First-principles data

[hybrid DFT (HSE06)] Ge1 Pd1 S2 Se1 [C2/m], Cl at the S position (2-fold site), 1 in 12: calculated largest gap near E_F = 1.938 eV, calculated E_LUMO − E_HOMO = 0.000 eV
[DFT-PBEsol] Al5 As3 Bi1 In1 P2 [P1] (remark: doubtful): m_e* = 0.33 mₑ
[DFT-PBEsol] Ca5 O6 V1 [C2/m], neutral O vacancy (site 2 of 2), 36-atom cell (remark: not the ground state): net spin magnetic moment per cell = 9 μ_B, maximum local spin moment = 2.309 μ_B
[PBEsol+DMFT] C1 V1 Zr2 [P6₃/mmc]: calculated electronic band gap = 0.0 eV
[vdW-DF-cx] Cu2 Ge1 Te4 Zn1 [I4̄2m], Sn at the Te position, 1 in 16 (remark: doubtful: it includes the strain energy of another functional's geometry): energy of substitution = 1.2 eV
[DFT (r2SCAN)] Au6In2Bi3Sb [Pm]: density = 12.29 g/cc, average distance from each atom to its closest neighbor = 2.844 Å, a-axis length = 7.725 Å, unit cell dimension b = 5.583 Å, lattice parameter c = 7.789 Å, lattice angle β of the conventional cell = 119.6 degrees
[DFT (r2SCAN)] Au1 Ni5 Sn2 [Ama2], neutral Au vacancy, 48-atom cell: average outward relaxation of the first-neighbor shell around the defect = -0.089 Å, maximum host-atom displacement = 0.237 Å
[DFT (r2SCAN)] Al3 Co4 Ti1 [I4/mmm], neutral Co-on-Al antisite defect (site 2 of 2), 32-atom cell: electronic density of states near the Fermi level (within about 0.4 eV) = 0.406 states/eV per atom, spin polarisation in the vicinity of the Fermi level = 48.70 %, net spin magnetic moment per cell = 10.48 μ_B, maximum local spin moment = 2.161 μ_B
[DFT-PBEsol] Mg5 Ni1 [P4/mmm]: formation energy from the elements = 0.0 eV per atom
[r2SCAN+SOC] Cd2BiAsO6 [Cmc21]: calculated largest gap near E_F = 2.853 eV, calculated E_LUMO − E_HOMO = 2.853 eV
[hybrid DFT (HSE06)] Ag1 Ba5 [P4/mmm], (110) slab, 5.9 Å film: E_vac − E_F = 2.3 eV
[HISS] As2 Hf1 Ni1 [P4/nmm], (100) slab, 5.7 Å film: calculated electronic band gap = 0.0 eV
[vdW-DF2] NiV2S4 [C2/m], (001) surface, 10.4 Å film: electronic density of states near the Fermi level (within about 0.2 eV) = 0.849 states/eV per atom
[HSE06+D3(BJ)] B2 F8 V1 [C2/m], neutral Li at an interstitial site, 33-atom cell: calculated largest gap near E_F = 1.661 eV, calculated E_LUMO − E_HOMO = 0.099 eV, net spin magnetic moment per cell = 10 μ_B, maximum local spin moment = 2.825 μ_B
[DFT (r2SCAN)] In2 La1 Pd8 [P1̄], (010) slab, 12.3 Å film: E_vac − E_F = 4.5 eV
[r2SCAN-L] Se3 Ti2 [R3̄], neutral H at an interstitial site, 30-atom cell, Ti-rich (remark: doubtful: it includes the strain energy of another functional's geometry): defect formation energy = 0.8 eV